{"compound": "monoclinic hafnia", "system": "F–vacancy complex (F_{O}–V_{Hf})", "method": "HSE06", "remark": "the host may rearrange around F_O–v_Hf(-1)", "metastable ε(-1/-2) − Ev [eV]": 1.91, "metastable Ec − ε(-1/-2) [eV]": 3.77}
{"compound": "alpha-aluminum oxide", "space_group": "R3̄c", "system": "C–C complex (C_{O}–C_{O})", "method": "r2SCAN", "remark": "C_O–C_O(+8) may not be converged; the host may rearrange around C_O–C_O(+8); a level of C_O–C_O may be missing", "metastable ε(+8/+7) − Ev [eV]": 0.20}
{"compound": "anatase titanium dioxide", "system": "N–H complex (N_{O}–Hᵢ)", "method": "r2SCAN", "remark": "N_O–H_i(+6) may not be converged", "metastable ε(+7/+6) − Ev [eV]": 0.14, "metastable ε(+6/+5) − Ev [eV]": 1.34}
{"compound": "m-zirconium dioxide", "system": "Sr–F complex (Sr_{Zr}–Fᵢ)", "method": "HSE06", "remark": "Sr_Zr–F_i(-1) can rearrange into a lower defect; the host may rearrange around Sr_Zr–F_i(-1); Sr_Zr–F_i can rearrange into a lower defect", "metastable ε(-1/-2) − Ev [eV]": 2.69, "metastable Ec − ε(-1/-2) [eV]": 2.52}
{"compound": "ordered Hf₀.₅Zr₀.₅O₂", "space_group": "Pc", "system": "Al–Al complex (Al_{Hf}–Al_{Hf}), long-range-ordered alloy", "method": "r2SCAN", "metastable ε(-1/-2) − Ev [eV]": 0.64}
{"compound": "monoclinic gallium(III) oxide", "system": "Li–S complex (Li_{Ga}–S_{O})", "method": "r2SCAN", "metastable ε(+3/+2) − Ev [eV]": 0.76, "metastable ε(+2/+1) − Ev [eV]": 1.73, "metastable ε(+1/0) − Ev [eV]": 1.22, "metastable ε(0/-1) − Ev [eV]": 1.47, "metastable ε(-1/-2) − Ev [eV]": 1.79}
{"compound": "quartz-type germania", "system": "F–vacancy complex (F_{O}–V_{Ge})", "method": "r2SCAN", "remark": "F_O–v_Ge can rearrange into a lower defect", "metastable ε(-1/-2) − Ev [eV]": 3.48}
{"compound": "beta-silicon nitride", "system": "Mg–P complex (Mg_{Si}–P_{Si})", "method": "r2SCAN", "metastable ε(-1/-2) − Ev [eV]": 4.96, "metastable ε(-2/-3) − Ev [eV]": 3.61}
{"compound": "tetragonal STO", "space_group": "I4/mcm", "system": "Ti vacancy (V_{Ti})", "method": "HSE06", "remark": "sensitive to the host's soft mode; the perfect host can distort, which the reference lacks; the host may rearrange around v_Ti(0); v_Ti can rearrange into a lower defect", "metastable ε(0/-1) − Ev [eV]": 1.36, "metastable Ec − ε(0/-1) [eV]": 2.02}
{"compound": "2H-molybdenum disulphide", "system": "Cl–H complex (Cl_{S}–Hᵢ)", "method": "r2SCAN", "metastable ε(+2/+1) − Ev [eV]": 0.33, "metastable ε(+1/0) − Ev [eV]": 0.35}
{"compound": "wurtzite AlN", "space_group": "P63mc", "system": "Li on Al's site next to interstitial H", "method": "r2SCAN", "metastable ε(-2/-3) − Ev [eV]": 3.00}
{"compound": "BN", "space_group": "F-43m", "system": "Be on B's site next to interstitial H", "method": "r2SCAN", "metastable ε(0/-1) − Ev [eV]": 4.89, "metastable ε(-1/-2) − Ev [eV]": 3.79}
{"compound": "zincblende aluminum arsenide", "space_group": "F4̄3m", "system": "Si–H complex (Si_{Al}–Hᵢ)", "method": "r2SCAN", "metastable ε(+2/+1) − Ev [eV]": 0.56, "metastable ε(+1/0) − Ev [eV]": 0.04}
{"compound": "alpha-tin monoxide", "system": "F–vacancy complex (F_{O}–V_{O})", "method": "HSE06", "metastable ε(+3/+2) − Ev [eV]": 0.36, "metastable Ec − ε(+3/+2) [eV]": 0.25, "metastable ε(+2/+1) − Ev [eV]": 0.03, "metastable Ec − ε(+2/+1) [eV]": 0.59}
{"compound": "InGaZnO4", "space_group": "P2/m", "system": "Li on Zn's site next to a vacancy of Zn, an ordered alloy", "method": "HSE06", "remark": "the host may rearrange around Li_Zn–v_Zn(0)", "metastable ε(0/-1) − Ev [eV]": 1.91, "metastable Ec − ε(0/-1) [eV]": 1.07}
{"compound": "wurtzite gallium nitride", "space_group": "P6₃mc", "system": "F–H complex (F_{N}–Hᵢ)", "method": "r2SCAN", "metastable ε(+3/+2) − Ev [eV]": 1.54}